Simulation summary

crystal  case  functional  remark  result
inward diffusion of Cl at the Mo/Si-terminated tetragonal MoSi₂(110) surface  1.9 Cl atoms/nm², from its most stable site on the surface to that 2.15 to 4.3 Å deep  RPBE on rescaled rev-vdW-DF2 geometries  not checked against measurements; a lower route may have been missed; the saddle leads to a state with a displaced host atom  overall barrier (without zero-point energy) 9.79 eV
hydroxylated In₂O₃ (bixbyite) (111), 3.4 bridging OH/nm^2  reaction OH* + aniline → NHPh* + H2O (surface group's replacement), 1.78 nm² cell  r2SCAN+rVV10  not checked against measurements; a higher saddle may lie on the way; the path ends above the lowest product, and the step's own rise may be far lower; the product isn't quite the equation's  overall barrier (largest rise from any state to a later one, desorption included) 2.06 eV
carbon in-diffusion at the Al-terminated (001) surface of θ-CuAl₂  1.4 C atoms/nm², from its most stable site up to 2.15 Å deep to that 2.15 to 5 Å deep  RPBE on rescaled rev-vdW-DF2 geometries  not checked against measurements  overall barrier (without zero-point energy) 0.45 eV
(0001) facet of LaF₃  ligand transfer F* + AlCl(CH3)2 → CH3* + AlFCl(CH3), which hands CH3 to a top La atom (originally bonded to 9 F; already with 2 CH3 in place of as many F), 1.33 nm² cell  rev-vdW-DF2//r2SCAN+rVV10  r2SCAN+rVV10 missed its lab check on barriers; a higher saddle may lie on the way; the ligand ends on another atom  overall barrier (largest rise from any state to a later one, desorption included) 2.57 eV
out-diffusion of B toward the ferromagnetic Ni(111) surface  2.1 B atoms/nm², from its most stable site up to 2.15 Å deep to that on the surface  rev-vdW-DF2  not checked against measurements  overall barrier (without zero-point energy) 1.49 eV; zero-point correction to the barrier -0.04 eV; rate prefactor (300 °C) 1.2e+13 s⁻¹
inward transport of C at the Al-terminated γ-TiAl(110) surface  indices of the four-atom cell, 1.5 C atoms/nm², from its most stable site on the surface to that up to 2.15 Å deep  rev-vdW-DF2  not checked against measurements  overall barrier (without zero-point energy) 1.26 eV; zero-point correction to the barrier -0.03 eV; rate prefactor (300 °C) 8.7e+12 s⁻¹
amorphous SiO₂ with 4.1 F/nm²  etch step (*O)SiF3 + CF3(g) → *OCF3 + SiF3(g) (CF3• breaking the last Si-O back bond, from the O side; once the site has reacted with 1 HF), at a site where one Si atom starts bonded to F at 1.56, F at 1.56, F at 1.57, O at 1.60 Å, 1.45 nm² cell  ωB97M-V//r2SCAN+rVV10  r2SCAN+rVV10 missed its lab check on barriers; includes a rearrangement after desorption; one patch of a glass that a learned potential made; one site of one small amorphous model; semilocal DFT tends to lower or remove radicals' barriers; the surface is metastable, as it has a lower form  overall barrier (largest rise from any state to a later one, desorption included) 2.65 eV
outward diffusion of O at the Si-terminated C49-TiSi₂(021) surface  axes a < c < b, 1.2 O atoms/nm², from its most stable site up to 2.37 Å deep to that on the surface  rev-vdW-DF2  not checked against measurements; the real surface would probably be partly covered by its own adatoms; metastable, as a structure with a displaced host atom lies lower; the saddle leads to a state with a displaced host atom  overall barrier (without zero-point energy) 0.46 eV; zero-point correction to the barrier -0.01 eV; rate prefactor (300 °C) 5.9e+12 s⁻¹